Within r2SCAN, MgRuSn4 (I4/mcm) is found to have an incompressibility of 85 GPa.